Within r2SCAN+rVV10//rev-vdW-DF2, NH2 adsorbed on Rh(111) precovered with 3.0 PF3 per nm² (1.01 nm² cell) (remark: the same calculation in rev-vdW-DF2 missed its lab check on clean surfaces; the slab's lower magnetic state isn't used) is found to have a formation energy referenced to gas-phase NH3 and H2 of -0.63 eV and a change in adsorbate binding energy from the clean surface (positive = weakened, negative = strengthened) of -0.05 eV. substitutional As on the Ga site near the interface of Al2O3 on cation-terminated In0.5Ga0.5As(001) (depth 0.6 Å into In0.5Ga0.5As from interface 1 (top cation-terminated In0.5Ga0.5As(001)/Al2O3 interface), bonded to 2 As and 2 O) was studied in HSE (remark: one site in one model; shallow levels aren't counted), where its thermodynamically stable charge state for EF at the In0.5Ga0.5As valence band maximum equals 2 e and its q (EF at In0.5Ga0.5As CBM) equals 0.00 e. Within rev-vdW-DF2, the fragmentation of surface-bound CH3NC(CH3)NCH2 into CH3NC(CH3)N and CH2 adsorbates on NiSi(010) (Ni and Si in the terminating layer, unit cell edges b < a < c) is found to have a length of the breaking C-N bond in the transition state of 2.40 Å, a modulus of the imaginary harmonic frequency of the transition structure on a rigid slab of 204 cm⁻¹, a q_ads(TS), net Bader charge of -2.05 e and a ZPE(TS) − ZPE(reactant state) of -0.13 eV. The Na–Li complex (Na_Zn–Li_Zn) in wurtzite zinc oxide (P6_3mc, hexagonal) (charge -1, spin 1/2, about C1 symmetry, nucleus: Zn with 4 O at 1.94 to 2.01 Å, 2.01 Å from the atom with the most spin) was studied in r2SCAN on HSE06 geometries, where its eQV_zz/h (⁶⁷Zn) equals 8.57 MHz and its site spin magnetisation (Voronoi-cell integration) equals 0.015 electrons. Within r²SCAN, a Ga atom (bonded to 5 O; 3.97 Å from the defect) at an O vacancy (charge 0; the missing O was bonded to 1 In and 2 Ga; nearest metals Ga at 1.5 Å, Ga at 1.6 Å, In at 2.3 Å, Zn at 2.9 Å and Zn at 2.9 Å) in amorphous In-Ga-Zn oxide (In:Ga:Zn = 1:2:1) (remark: not checked against measurements; a learned potential made the glass; with the core hole its sign may differ) is found to have an initial-state ΔBE(Ga 1s) vs. the Ga mean in the defect-free film of -0.23 eV and an initial-state ΔBE(Ga 1s) vs. the same atom without the defect of -0.09 eV. Within r²SCAN, a Ga atom (bonded to 4 O; to 5 O without the defect; 2.70 Å from the defect) at an O vacancy holding two H (charge +2; as one H on metal and a hydroxyl; the missing O was bonded to 2 In and 1 Ga; nearest metals Ga at 1.9 Å, In at 2.3 Å, In at 2.4 Å, In at 3.4 Å and Ga at 3.5 Å) in amorphous In-Ga oxide (In:Ga = 1:2) (remark: such values missed their lab check; a learned potential made the glass; includes a lasting rearrangement of the glass; the sign means little, as η is near 1) is found to have a C_Q (e²qQ/h) of ⁷¹Ga of 28.7 MHz and an asymmetry ηQ of the quadrupole coupling tensor of 0.99. An ordered monolayer of the phosphonic acid C6H7O3P (R-PO(OH)2 → RPO3H* + H*, R = phenyl, H* on a surface anion) on adsorbate-free MgO(100) (packing density 3.79 molecules/nm², 2 per supercell) was studied in optB88-vdW on rev-vdW-DF2 geometries (remark: not checked against measurements; protons moved, so the layer isn't quite the equation's product; the molecules pull a cation off the surface, and may etch it), where its average reaction energy per adsorbate (uncoated surface and gas as reference, negative = favourable) equals -3.13 eV. An O atom (neighbours Zn at 1.94 Å (which has 4 O), Zn at 1.95 Å (4 O), Zn at 2.06 Å (4 O), In at 2.07 Å (5 O)) in non-crystalline In-Zn oxide of metal composition In:Zn = 1:2 (undefected host, quenched structure no. 6, broadening width 1 eV, energies corrected to reproduce the experimental peak in ZnO) was studied in r2SCAN with a full core hole (remark: not checked against measurements; a learned potential made the glass), where its cross section at the 1st of 2 maxima in the O K-edge NEXAFS spectrum equals 1.04 Mb and its O K-edge absorption cross section at the 2nd of 2 peaks equals 0.48 Mb.